Simulation summary

PBEsol run on SrAuP (P-6m2), Ag substituting for Au, 25% Ag finished: DOS near EF (about ±0.4 eV) = 0.239 states/eV per atom
PET-MAD-S 1.6 (machine-learned potential) run on SrAuAs (P63/mmc), (11-20) surface, 11.1 Å film finished: γ_surf = 0.79 J/m2
r²SCAN+rVV10 run on In2AgNi (Imm2), (100) face, t_film = 8.8 Å finished: work function φ = 4.12 eV
r²SCAN run on Cu3K3P2 (R-3m), neutral copper antisite on the phosphorus site, periodic cell with 32 atoms finished: average outward displacement of the defect's nearest neighbors = 0.101 Å, maximum host-atom displacement = 0.474 Å